DFT results

bare Si(100) p(2x2) slab with tilted dimers, one impact of a neutral 50 eV Ne atom, normally incident on a substrate at 0 K, aimed 0.1 Å off the outermost silicon atom, along a line 0.10 Å from top-layer silicon and 1.82 Å from silicon 1.4 Å beneath the top by r2SCAN molecular dynamics (remark: the pseudopotentials make the closest collision's repulsion too low; one trajectory, not a mean) => nearest approach of the impinging particle to any silicon atom 0.98 Å, largest kinetic energy acquired by a recoiling Si atom of the target 43.48 eV